First-principles data

| Formula | Symmetry | Theory | Birefringence at 589 nm, if that lies below the direct gap | Refractive index at 589 nm, if that lies below the direct gap |
|---|---|---|---|---|
| Ba(N3)2 | P21/m | r2SCAN with independent particles and HSE06's gap, at 589 nm | 0.566 | 1.90 |
| MgZn4S5 | P3m1 | r2SCAN with independent particles and HSE06's gap, at 589 nm | 0.008 | 2.30 |
| Sr2YSbO6 | P21/c | r2SCAN with independent particles and HSE06's gap, at 589 nm | 0.010 | 1.89 |
| calcite-type manganese carbonate | - | r2SCAN with independent particles and HSE06's gap, at 589 nm | 0.198 | 1.77 |
| ordered In1.5Ga0.5O3 | R3 | r2SCAN+rVV10 with independent particles and HSE06's gap, at 589 nm | 0.048 | 2.05 |
| lithium yttrium molybdate (LiYMo2O8) | P-1 | r2SCAN with independent particles and HSE06's gap, at 589 nm | 0.023 | 2.07 |
| BGGS (BaGa2GeS6) | P1 | r2SCAN with independent particles and HSE06's gap, at 589 nm | 0.059 | 2.40 |
| CdI2-type hafnium disulfide | - | r2SCAN with independent particles and HSE06's gap, at 589 nm | 0.490 | 3.07 |
| ordered Mg0.5Zn0.5S | Pna21 | r2SCAN with independent particles and HSE06's gap, at 589 nm | 0.013 | 2.19 |
| CsSb2S4 | P-1 | r2SCAN+rVV10 with independent particles and HSE06's gap, at 589 nm | 0.532 | 3.03 |
| BaCuV2O7 | Pnma | r2SCAN+U with independent particles and r2SCAN+U's gap, at 589 nm | 0.130 | 2.29 |
| cubic silicon nitride | - | r2SCAN with independent particles and HSE06's gap, at 589 nm | 0.000 | 2.18 |